Computed values

rhombohedral La$_4$N$_3$ (01$\bar{1}$5) (space group R$\bar{3}$m, no. 166) by r²SCAN+rVV10 => γ$_{surf}$ 0.94 J m⁻²
triclinic Cr$_8$Y$_7$LaTe$_8$O$_{48}$ (01$\bar{1}$$\bar{2}$) (space group P$\bar{1}$, no. 2) by r²SCAN+U (remark: may be polar) => γ$_{surf}$ 1.32 J m⁻²
monoclinic InW$_{15}$B$_{16}$ (113) (space group C2, no. 5) by r²SCAN => γ$_{surf}$ 2.09 J m⁻²
tetragonal AgBaSeF (103) (space group P4/nmm, no. 129) by r²SCAN => γ$_{surf}$ 0.59 J m⁻²